DFT results

r2SCAN meta-GGA run on Al2As3Ga (010) surface (No. 44), 12.2 Å film finished: E_vac − E_VBM = 5.4 eV
DFT (PBE) run on O4SnTi (No. 119), Sb at the Sn position (SbSn), 1 in 5 (remark: doubtful) finished: net spin magnetization integrated over the cell = 0.348 μ_B, largest atomic spin magnetic moment = 0.067 μ_B
r2SCAN meta-GGA run on C4NbTa4V (No. 12) finished: formation energy per atom = -0.7 eV/atom
DFT (PBEsol) run on Cu3S3SeTa (No. 160) finished: density = 5.576 g/cm³, average distance from each atom to its closest neighbor = 2.325 angstrom, length of lattice vector a = 7.794 angstrom, c lattice constant = 9.284 angstrom, S–neighbour distance averaged over the 4 closest atoms = 2.318 angstrom, Se–neighbour distance averaged over the 4 closest atoms = 2.459 angstrom